[the study of adsorption in HSE06 (starting from r²SCAN+rVV10's structures)] Cs3Ag2F6 (001) in I4/mmm, no. 139: ΔE_ads(CO) at the HSE06 level = -0.05 eV
[the study of adsorption in HSE06 (starting from r²SCAN+rVV10's structures)] Mg3ZnTe4 (100) in P-43m, no. 215: ΔE_ads(CO) at the HSE06 level = -0.23 eV
[the study of adsorption in HSE06 (starting from r²SCAN's structures)] zinc blende GeSi (110): ΔE_ads(CO) at the HSE06 level = -0.88 eV
[the study of adsorption in HSE06 (starting from r²SCAN's structures)] Ti2Si2O7 (110) in C2/m, no. 12: ΔE_ads(CO) at the HSE06 level = -0.54 eV
[the study of adsorption in HSE06 (starting from r²SCAN's structures)] PrPaO4 in I41/amd, (112) surface: ΔE_ads(CO) at the HSE06 level = -0.19 eV
[the study of adsorption in HSE06 (starting from r²SCAN+rVV10's structures)] AgGaP2Se6 in Pbca, (001) surface: ΔE_ads(CO) at the HSE06 level = -0.01 eV
[the study of adsorption in HSE06 (starting from r²SCAN's structures)] KGaTe2 (110) in I-42d, no. 122: ΔE_ads(CO) at the HSE06 level = -0.12 eV
[the study of adsorption in HSE06 (starting from r²SCAN's structures)] AgMg2GaS4 (102) in I-42m, no. 121: ΔE_ads(CO) at the HSE06 level = -0.43 eV
[the study of adsorption in HSE06 (starting from r²SCAN+rVV10's structures)] Sr2Bi2Se5 (0001) in P-3m1, no. 164: ΔE_ads(CO) at the HSE06 level = -0.01 eV
[the study of adsorption in HSE06 (starting from r²SCAN's structures)] B2 RuAl in Pm-3m, (110) surface: ΔE_ads(CO) at the HSE06 level = -2.362 eV
[the study of adsorption in HSE06 (starting from r²SCAN+rVV10's structures)] MgGa2Te4 in I-4, (100) surface: ΔE_ads(CO) at the HSE06 level = -0.42 eV
[the study of adsorption in HSE06 (starting from r²SCAN's structures)] Ti3Mo3B4 (122) in Amm2, no. 38: ΔE_ads(CO) at the HSE06 level = -2.304 eV
[the study of adsorption in HSE06 (starting from r²SCAN's structures)] SrAg2GeS4 in I222, (010) surface: ΔE_ads(CO) at the HSE06 level = -0.18 eV
[the study of adsorption in HSE06 (starting from r²SCAN+rVV10's structures)] orthorhombic magnesium silicon nitride (010), slab: large: ΔE_ads(CO) at the HSE06 level = -0.98 eV
[the study of adsorption in HSE06 (starting from r²SCAN+rVV10's structures)] RbUI6 (11-20) in R-3, no. 148: ΔE_ads(CO) at the HSE06 level = 0.12 eV
[the study of adsorption in HSE06 (starting from r²SCAN's structures)] B-Nb2O5 in C2/c, (111) surface: ΔE_ads(CO) at the HSE06 level = -0.27 eV